formula & space group & theory & result \\
\hline
C$_{10}$H$_{12}$N$_4$OS & P$\bar{1}$ & r2SCAN+rVV10 & V$_{zz}$(O) 17.7 ×10²¹ V/m²; asymmetry parameter of the electric field gradient at O 0.77; O NQCC (absolute value) 11.0 MHz; highest zero-field quadrupole resonance frequency of the O nuclei 3.02 MHz; V$_{zz}$(S) 22.2 ×10²¹ V/m²; asymmetry parameter of the electric field gradient at S 0.37 \\
AuAg$_4$Y & F$\bar{4}$3m & r2SCAN & V$_{zz}$(Y) 0.00 ×10²¹ V/m²; V$_{zz}$(Ag) -7.40 ×10²¹ V/m²; asymmetry parameter of the electric field gradient at Ag 0.00; V$_{zz}$(Au) 0.00 ×10²¹ V/m² \\
AlCr$_4$V & F$\bar{4}$3m & r2SCAN & V$_{zz}$(V) 0.00 ×10²¹ V/m²; V$_{zz}$(Cr) -3.14 ×10²¹ V/m²; asymmetry parameter of the electric field gradient at Cr 0.00; Cr NQCC (absolute value) 11.4 MHz; highest zero-field quadrupole resonance frequency of the Cr nuclei 5.69 MHz; V$_{zz}$(Al) 0.00 ×10²¹ V/m² \\
InHgSeCl & P3m1 & r2SCAN+rVV10 & V$_{zz}$(Cl) 19.5 ×10²¹ V/m²; asymmetry parameter of the electric field gradient at Cl 0.00; Cl NQCC (absolute value) 38.4 MHz; highest zero-field quadrupole resonance frequency of the Cl nuclei 19.2 MHz \\
Zr3AuC2 & P63/mmc & r2SCAN & V$_{zz}$(C) 0.29 ×10²¹ V/m²; asymmetry parameter of the electric field gradient at C 0.00 \\
PaNa$_5$O$_5$ & C2/m & r2SCAN & V$_{zz}$(Pa) 15.4 ×10²¹ V/m²; asymmetry parameter of the electric field gradient at Pa 0.58 \\
KSnAsTe3 & P21/m & r2SCAN+rVV10 & V$_{zz}$(K) -0.83 ×10²¹ V/m²; asymmetry parameter of the electric field gradient at K 0.15; K NQCC (absolute value) 1.21 MHz; highest zero-field quadrupole resonance frequency of the K nuclei 0.609 MHz; V$_{zz}$(Sn) -9.19 ×10²¹ V/m²; asymmetry parameter of the electric field gradient at Sn 0.25 \\
Pd$_4$ZrHf$_2$Si$_4$ & Immm & r2SCAN & V$_{zz}$(Hf) 9.72 ×10²¹ V/m²; asymmetry parameter of the electric field gradient at Hf 0.98; Hf NQCC (absolute value) 792 MHz; highest zero-field quadrupole resonance frequency of the Hf nuclei 152 MHz; V$_{zz}$(Zr) -3.92 ×10²¹ V/m²; asymmetry parameter of the electric field gradient at Zr 0.72 \\
Sc$_{4}$Pd$_{2}$ZnGa & R-3m & r2SCAN & V$_{zz}$(Pd) -0.13 ×10²¹ V/m²; asymmetry parameter of the electric field gradient at Pd 0.00; Pd NQCC (absolute value) 2.14 MHz; highest zero-field quadrupole resonance frequency of the Pd nuclei 0.642 MHz; V$_{zz}$(Zn) -0.28 ×10²¹ V/m²; asymmetry parameter of the electric field gradient at Zn 0.00 \\
TlLiNa$_2$Cl$_6$ & R3 & r2SCAN+rVV10 & V$_{zz}$(Li) 0.021 ×10²¹ V/m²; asymmetry parameter of the electric field gradient at Li 0.00; Li NQCC (absolute value) 0.020 MHz; highest zero-field quadrupole resonance frequency of the Li nuclei 0.010 MHz; V$_{zz}$(Tl) 2.36 ×10²¹ V/m²; asymmetry parameter of the electric field gradient at Tl 0.00 \\
La2Pt3AuSn4 & P-4m2 & r2SCAN & V$_{zz}$(La) 3.56 ×10²¹ V/m²; asymmetry parameter of the electric field gradient at La 0.48; La NQCC (absolute value) 17.7 MHz; highest zero-field quadrupole resonance frequency of the La nuclei 3.71 MHz \\
BiLaBa$_2$O$_6$ & R$\bar{3}$ & r2SCAN & V$_{zz}$(O) 7.70 ×10²¹ V/m²; asymmetry parameter of the electric field gradient at O 0.20; O NQCC (absolute value) 4.77 MHz; highest zero-field quadrupole resonance frequency of the O nuclei 1.42 MHz \\
Zn$_{13}$Na & Fm$\bar{3}$c & r2SCAN & V$_{zz}$(Na) 0.00 ×10²¹ V/m² \\
Ag$_2$MgCa & R$\bar{3}$m & r2SCAN & V$_{zz}$(Ca) -1.42 ×10²¹ V/m²; asymmetry parameter of the electric field gradient at Ca 0.00; Ca NQCC (absolute value) 1.40 MHz; highest zero-field quadrupole resonance frequency of the Ca nuclei 0.300 MHz; V$_{zz}$(Mg) 1.75 ×10²¹ V/m²; asymmetry parameter of the electric field gradient at Mg 0.00 \\
Cd$_2$HgSeS$_2$ & Cmc2$_1$ & r2SCAN+rVV10 & V$_{zz}$(Cd) 1.67 ×10²¹ V/m²; asymmetry parameter of the electric field gradient at Cd 0.04; V$_{zz}$(Se) -5.66 ×10²¹ V/m²; asymmetry parameter of the electric field gradient at Se 0.96; V$_{zz}$(S) 2.49 ×10²¹ V/m²; asymmetry parameter of the electric field gradient at S 0.20 \\
AlFeY$_2$O$_6$ & P2$_1$/c & r2SCAN+U & V$_{zz}$(Y) -7.31 ×10²¹ V/m²; asymmetry parameter of the electric field gradient at Y 0.12; V$_{zz}$(Fe) 1.30 ×10²¹ V/m²; asymmetry parameter of the electric field gradient at Fe 0.77; V$_{zz}$(Al) 0.55 ×10²¹ V/m²; asymmetry parameter of the electric field gradient at Al 0.36 \\